We ran r2SCAN on AlGaMgO$_{4}$ (space group P4$_{1}$22) and found that its max. longitudinal piezo coefficient e is 0.00 C/m2, its highest longitudinal piezoelectric charge constant d is 0.0 pC/N, its highest shear-mode piezoelectric charge coefficient is 0.1 pC/N, its magnitude of d$_{h}$ is 0.0 pC/N, its largest longitudinal piezoelectric voltage constant is 0.0 mV m/N and its highest electromechanical coupling constant K² (thickness mode) is 0.0 %.

We ran r2SCAN on ferroelectric RbH$_{2}$PO$_{4}$ and found that its max. longitudinal piezo coefficient e is 0.05 C/m2, its highest longitudinal piezoelectric charge constant d is 2.0 pC/N, its highest shear-mode piezoelectric charge coefficient is 3.5 pC/N, its magnitude of d$_{h}$ is 1.6 pC/N, its largest longitudinal piezoelectric voltage constant is 47.2 mV m/N and its highest electromechanical coupling constant K² (thickness mode) is 0.1 %.

When RhAsS (space group P2$_{1}$3) is calculated with r2SCAN, the max. longitudinal piezo coefficient e is 0.15 C/m2, the highest longitudinal piezoelectric charge constant d is 0.9 pC/N, the highest shear-mode piezoelectric charge coefficient is 1.6 pC/N, the magnitude of d$_{h}$ is 0.0 pC/N, the largest longitudinal piezoelectric voltage constant is 5.1 mV m/N and the highest electromechanical coupling constant K² (thickness mode) is 0.0 %.

When Co$_{3}$Mg$_{2}$CuO$_{8}$ (space group R3m) is calculated with r2SCAN+U and HSE06, the max. longitudinal piezo coefficient e is 0.49 C/m2, the highest longitudinal piezoelectric charge constant d is 1.8 pC/N, the highest shear-mode piezoelectric charge coefficient is 2.3 pC/N, the magnitude of d$_{h}$ is 1.1 pC/N, the largest longitudinal piezoelectric voltage constant is 21.1 mV m/N and the highest electromechanical coupling constant K² (thickness mode) is 0.9 %.

We ran r2SCAN on Hf$_{2}$La$_{2}$O$_{7}$ (space group Cmc2$_{1}$) and found that its max. longitudinal piezo coefficient e is 1.99 C/m2, its highest longitudinal piezoelectric charge constant d is 17.9 pC/N, its highest shear-mode piezoelectric charge coefficient is 33.9 pC/N, its magnitude of d$_{h}$ is 23.5 pC/N, its largest longitudinal piezoelectric voltage constant is 59.0 mV m/N and its highest electromechanical coupling constant K² (thickness mode) is 9.3 %.

We ran r2SCAN on ordered AlAs$_{0.5}$P$_{0.5}$ (space group I$\bar{4}$2d) and found that its max. longitudinal piezo coefficient e is 0.04 C/m2, its highest longitudinal piezoelectric charge constant d is 0.3 pC/N, its highest shear-mode piezoelectric charge coefficient is 0.5 pC/N, its magnitude of d$_{h}$ is 0.0 pC/N, its largest longitudinal piezoelectric voltage constant is 3.3 mV m/N and its highest electromechanical coupling constant K² (thickness mode) is 0.0 %.

We ran r2SCAN+U and HSE06 on CrAlGaF$_{6}$ (space group C2) and found that its max. longitudinal piezo coefficient e is 0.43 C/m2, its highest longitudinal piezoelectric charge constant d is 11.7 pC/N, its highest shear-mode piezoelectric charge coefficient is 23.8 pC/N, its magnitude of d$_{h}$ is 10.4 pC/N, its largest longitudinal piezoelectric voltage constant is 165 mV m/N and its highest electromechanical coupling constant K² (thickness mode) is 4.6 %.

When hexagonal Er3CuGeS7 (space group P63, no. 173) is calculated with r2SCAN, the max. longitudinal piezo coefficient e is 1.57 C/m2, the highest longitudinal piezoelectric charge constant d is 52.4 pC/N, the highest shear-mode piezoelectric charge coefficient is 55.4 pC/N, the magnitude of d$_{h}$ is 17.0 pC/N, the largest longitudinal piezoelectric voltage constant is 235 mV m/N and the highest electromechanical coupling constant K² (thickness mode) is 21.8 %.